Simulation summary

According to DD-r2SCAN, Tc incorporated on the Ga sublattice in alpha-gallium(III) nitride (most favourable atomic arrangement for each defect charge) (remark: not checked against measurements) has a trap level Et − Ev (2+/+) of 1.78 eV, a d(ET − EV)/dp, +2/+1 level of -7 meV/GPa and a pressure dependence of the (+2/+1) level depth below EC, d(EC − ET)/dP of 45 meV/GPa.

According to r2SCAN+rVV10 + spin-orbit coupling, substitutional Fe on the Mo site with an adjacent H adatom in freestanding single-layer 2H-MoS₂ (remark: such values missed their lab check) has a trap level Et − Ev (2+/+) of -0.77 eV, a trap depth Ec − Et (2+/+) of 2.50 eV, a vacuum-referenced (+2/+1) charge transition level of -6.89 eV, a trap level Et − Ev (+/0) of 0.34 eV, a donor ionization energy (+/0) of 1.39 eV and a vacuum-referenced (+1/0) charge transition level of -5.78 eV.

According to r2SCAN, a single In impurity atom in low-density glassy SiO₂ (average of the lowest-energy sites of the cells) (remark: not checked against measurements; the glass is a bond-switching model) has a trap level Et − Ev (+/0) of 4.84 eV.

At the DD-RSH-CAM level, Cl at an interstitial site (Clᵢ) in CdI2-type HfS₂ (remark: a lower state may be missing; the guest may have taken a host atom's site; this method missed its lab check) shows a trap level Et − Ev (+/-) of 1.49 eV and a trap depth Ec − Et (+/-) of 0.56 eV.

At the HSE06 level, an O-site vacancy adjacent to a C atom occupying an O lattice site (V_O–C_O) in monoclinic HfO₂ (charge-state-specific ground-state geometry) (remark: not checked against measurements) shows an acceptor ionization energy (0/-) of 4.54 eV, a d(ET − EV)/dp, 0/-1 level of 2 meV/GPa and a pressure dependence of the (0/-1) level depth below EC, d(EC − ET)/dP of -2 meV/GPa.

At the r2SCAN level, an Au atom occupying an Al lattice site (Au_Al) in corundum (Al₂O₃) (charge-state-specific ground-state geometry) (remark: not checked against measurements) shows a trap level Et − Ev (-/2-) of 3.44 eV, a d(ET − EV)/dp, -1/-2 level of 18 meV/GPa and a pressure dependence of the (-1/-2) level depth below EC, d(EC − ET)/dP of 32 meV/GPa.

At the HSE06 level, a B atom occupying a Ga lattice site (B_Ga) in monoclinic Ga₂O₃ (4i lattice site, nearest-neighbour shell of 4 O atoms, mean separation 1.85 Å) (remark: the host's gap may be too narrow) shows a trap level Et − Ev (+/0) of 0.88 eV and a donor ionization energy (+/0) of 3.34 eV.

At the HSE06 level, N on O's site in amorphous In-Ga-Zn oxide (In:Ga:Zn = 1:4:1) (mean over 6 sites with 3 Ga around the replaced O) (remark: a learned potential made the glass; not checked against measurements, and a related check on crystals missed) shows a trap level Et − Ev (+/-) of 1.86 eV.